With r2SCAN + T-matrix and Boltzmann transport, we obtain for Ru substituting for B (RuB) in c-BP (charge state +1, free-carrier scattering neglected, defect concentration 1 × 10²⁰ cm⁻³) (remark: this method missed its lab check on dopants that give free carriers) a reduction in lattice thermal conductivity at 300 K of 69 % and a defect contribution to the thermal resistivity at 300 K of 4.7 m K/kW.

With r2SCAN + T-matrix and Boltzmann transport, we obtain for a Zn dopant on a B site in zinc-blende boron nitride (charge -1, no free-carrier scattering, 1e20 defects/cm³) (remark: this method missed its lab check on dopants that give free carriers; the defect's scattering is probably a little low) a reduction in lattice thermal conductivity at 300 K of 57 % and a defect contribution to the thermal resistivity at 300 K of 1.7 m K/kW.

Calculations on O on P's site in zinc-blende InP [F-43m] (neutral, 1 unpaired electron, 1e20 defects/cm³) with HSE06 (partly with r2SCAN force constants) + T-matrix and Boltzmann transport (remark: the same calculation in r2SCAN missed its lab check; leaves out scattering by the defect's spin or reorientation) yield a reduction in lattice thermal conductivity at 300 K of 33 % and a defect contribution to the thermal resistivity at 300 K of 7.0 m K/kW.

Calculations on interstitial H (H_i) in hexagonal GaN (+1 charge state, 1 × 10²⁰ defects per cm³, excluding scattering by free carriers, isotropic average) with PBEsol (partly with r2SCAN force constants) + T-matrix and Boltzmann transport (remark: the same calculation in r2SCAN missed its lab check on dopants that give free carriers; the defect's scattering is probably a little low; rough, as an atom is too loosely held to be harmonic) yield a reduction in lattice thermal conductivity at 300 K of 60 % and a defect contribution to the thermal resistivity at 300 K of 6.6 m K/kW.

With r2SCAN + T-matrix and Boltzmann transport, we obtain for C substituting for As (CAs) in zinc-blende AlAs (charge state -1, free-carrier scattering neglected, defect concentration 1 × 10²⁰ cm⁻³) (remark: this method missed its lab check on dopants that give free carriers; the defect's scattering is probably a little low) a reduction in lattice thermal conductivity at 300 K of 53 % and a defect contribution to the thermal resistivity at 300 K of 11 m K/kW.

With PBEsol (partly with r2SCAN force constants) + T-matrix and Boltzmann transport, we obtain for F substituting for As (FAs) in zinc-blende GaAs [F-43m, cubic] (q = 0, F displaced into an interstitial–vacancy-like geometry, n_def = 1 × 10²⁰ cm⁻³) (remark: the same calculation in r2SCAN missed its lab check) a reduction in lattice thermal conductivity at 300 K of 53 % and a defect contribution to the thermal resistivity at 300 K of 32 m K/kW.

With HSE06 (partly with r2SCAN force constants) + T-matrix and Boltzmann transport, we obtain for Zr substituting for Al (ZrAl) in sapphire (Al2O3) (+1 charge state, 1 × 10²⁰ defects per cm³, excluding scattering by free carriers, isotropic average) (remark: the same calculation in r2SCAN missed its lab check on dopants that give free carriers; the defect's scattering is probably a little low) a reduction in lattice thermal conductivity at 300 K of 26 % and a defect contribution to the thermal resistivity at 300 K of 9.3 m K/kW.

Calculations on V on C's site in 4H-SiC [P63mc] (4H polytype, quasi-cubic (k) C site, neutral, 3 unpaired electrons, V relaxed off the site, like an interstitial beside a vacancy, 1e20 defects/cm³, averaged over directions) with r2SCAN + T-matrix and Boltzmann transport (remark: this method missed its lab check; leaves out scattering by the defect's spin or reorientation) yield a reduction in lattice thermal conductivity at 300 K of 60 % and a defect contribution to the thermal resistivity at 300 K of 3.5 m K/kW.

With PBEsol (partly with r2SCAN force constants) + T-matrix and Boltzmann transport, we obtain for Nb substituting for Sn (NbSn) in rutile SnO2 (+1 charge state, 1 × 10²⁰ defects per cm³, excluding scattering by free carriers, isotropic average) (remark: the same calculation in r2SCAN missed its lab check on dopants that give free carriers; the defect's scattering is probably a little low; the change in the bonds probably reaches beyond the atoms calculated) a reduction in lattice thermal conductivity at 300 K of 13 % and a defect contribution to the thermal resistivity at 300 K of 4.0 m K/kW.

Calculations on Ti substituting for Ga (TiGa) in ZnInGaO4 [R3m, rhombohedral] (ordered cell, q = +1, no phonon-electron scattering, n_def = 1e20 cm⁻³, isotropic average) with HSE06 (partly with r2SCAN force constants) + T-matrix and Boltzmann transport (remark: the same calculation in r2SCAN missed its lab check on dopants that give free carriers; the defect's scattering is probably a little low; the real, disordered material conducts heat much less well; probably a little high, from the phonon mesh) yield a reduction in lattice thermal conductivity at 300 K of 2.9 % and a defect contribution to the thermal resistivity at 300 K of 1.2 m K/kW.

With HSE06 (partly with r2SCAN force constants) + T-matrix and Boltzmann transport, we obtain for Zn substituting for In (ZnIn) in wurtzite InN (-1 charge state, 1 × 10²⁰ defects per cm³, excluding scattering by free carriers, isotropic average) (remark: the same calculation in r2SCAN missed its lab check on dopants that give free carriers; the defect's scattering is probably a little low) a reduction in lattice thermal conductivity at 300 K of 26 % and a defect contribution to the thermal resistivity at 300 K of 2.7 m K/kW.

With r2SCAN + T-matrix and Boltzmann transport, we obtain for Pt on C's site in C [Fd-3m] (charge -1, 3 unpaired electrons, no free-carrier scattering, 1e20 defects/cm³) (remark: this method missed its lab check on dopants that give free carriers; leaves out scattering by the defect's spin or reorientation) a reduction in lattice thermal conductivity at 300 K of 81 % and a defect contribution to the thermal resistivity at 300 K of 1.9 m K/kW.

Calculations on Er substituting for Al (ErAl) in wurtzite AlN (defect charge q = 0, n_def = 1 × 10^20 cm^-3, orientation-averaged) with PBEsol (partly with r2SCAN force constants) + T-matrix and Boltzmann transport (remark: the same calculation in r2SCAN missed its lab check) yield a reduction in lattice thermal conductivity at 300 K of 66 % and a defect contribution to the thermal resistivity at 300 K of 6.3 m K/kW.

Calculations on interstitial Zn (Zn_i) in bixbyite In2O3 (charge state +2, free-carrier scattering neglected, defect concentration 1 × 10²⁰ cm⁻³) with PBEsol (partly with r2SCAN force constants) + T-matrix and Boltzmann transport (remark: the same calculation in r2SCAN missed its lab check on dopants that give free carriers; the defect's scattering is probably a little low) yield a reduction in lattice thermal conductivity at 300 K of 34 % and a defect contribution to the thermal resistivity at 300 K of 39 m K/kW.

With HSE06 (partly with r2SCAN force constants) + T-matrix and Boltzmann transport, we obtain for Mn substituting for Mg (MnMg) in rock-salt MgO (charge state +2, 3 unpaired electrons, free-carrier scattering neglected, defect concentration 1 × 10²⁰ cm⁻³) (remark: the same calculation in r2SCAN missed its lab check on dopants that give free carriers; the defect's scattering is probably a little low; leaves out scattering by the defect's spin or reorientation) a reduction in lattice thermal conductivity at 300 K of 17 % and a defect contribution to the thermal resistivity at 300 K of 3.7 m K/kW.

With PBEsol (partly with r2SCAN force constants) + T-matrix and Boltzmann transport, we obtain for a substitutional Se atom (SeSi) in c-Si (charge state +2, free-carrier scattering neglected, defect concentration 1 × 10²⁰ cm⁻³) (remark: the same calculation in r2SCAN missed its lab check on dopants that give free carriers; from a small supercell, whose images affect the defect strongly) a reduction in lattice thermal conductivity at 300 K of 43 % and a defect contribution to the thermal resistivity at 300 K of 5.7 m K/kW.

Calculations on P substituting for Si (PSi) in beta-Si3N4 (+1 charge state, 1 × 10²⁰ defects per cm³, excluding scattering by free carriers, isotropic average) with PBEsol (partly with r2SCAN force constants) + T-matrix and Boltzmann transport (remark: the same calculation in r2SCAN missed its lab check on dopants that give free carriers; the defect's scattering is probably a little low; this method makes the pure crystal's conductivity far too high; a defect's relative effect may be much too large) yield a reduction in lattice thermal conductivity at 300 K of 8.1 %.

Calculations on Y substituting for Ga (YGa) in alpha-Ga2O3 (defect charge q = 0, n_def = 1 × 10^20 cm^-3, orientation-averaged) with r2SCAN + T-matrix and Boltzmann transport (remark: this method missed its lab check) yield a reduction in lattice thermal conductivity at 300 K of 12 % and a defect contribution to the thermal resistivity at 300 K of 8.6 m K/kW.

Calculations on In substituting for Ge (InGe) in rutile GeO2 [P4_2/mnm, tetragonal] (-1 charge state, 1 × 10²⁰ defects per cm³, excluding scattering by free carriers, isotropic average) with PBEsol (partly with r2SCAN force constants) + T-matrix and Boltzmann transport (remark: the same calculation in r2SCAN missed its lab check on dopants that give free carriers; the defect's scattering is probably a little low) yield a reduction in lattice thermal conductivity at 300 K of 21 % and a defect contribution to the thermal resistivity at 300 K of 6.0 m K/kW.

With HSE06 (partly with r2SCAN force constants) + T-matrix and Boltzmann transport, we obtain for Nb on Zn's site in wurtzite ZnO [P63mc] (charge +3, no free-carrier scattering, 1e20 defects/cm³, averaged over directions) (remark: the same calculation in r2SCAN missed its lab check on dopants that give free carriers; the defect's scattering is probably a little low; the change in the bonds probably reaches beyond the atoms calculated) a reduction in lattice thermal conductivity at 300 K of 49 % and a defect contribution to the thermal resistivity at 300 K of 18 m K/kW.